Formula & Case & Functional & Remark & Result \\
\hline
elementary step RuO(CH$_{2}$CHCHCH$_{2}$)* + * → Ru(CH$_{2}$CHCHCH$_{2}$)* + O* on Ru(10-15) & - & RPBE//rev-vdW-DF2 & this method puts whole depositions too far uphill; a bond is so stretched that an adsorbate may be little more than its pieces & Δ$_{r}$E for separately adsorbed species -0.50 eV \\
hydrogen-terminated silicon (110) with one Si-H bond per top-layer atom & etch step (*Si)(*SiH)SiH2 + H(g) → (*Si)SiH3 + *SiH• (H• breaking the Si-Si chain bond; once the site has reacted with 1 H2), 1.25 nm² cell & HSE06-D3(BJ)//r2SCAN+rVV10 & not checked against measurements; other bonds change too & energy change on forming the product from the separated reactants -0.01 eV \\